Calculated properties

MgF2 in Pbcn, no. 60, Mg interstitial (Mg_i) by HSE06 (remark: further charges may be stable) → transition level above valence band (+2/+1) 8.41 eV, transition level below conduction band (+2/+1) 1.25 eV